| Compound | Space group | Method | ε2^inter(0.5 eV) | ε2^inter(0.75 eV) | ε2^inter(1 eV) | ε2^inter(1.25 eV) | ε2^inter(1.5 eV) | ε2^inter(2 eV) |
|---|---|---|---|---|---|---|---|---|
| hexagonal Ti3Mn3Ge2Si | P-62m, no. 189 | DFT-r2SCAN | 41 | 40 | 33 | 26 | 24 | 22 |
| Ir3PdGa4 | P4/mmm | DFT-r2SCAN | 75 | 45 | 29 | 17 | 15 | 13 |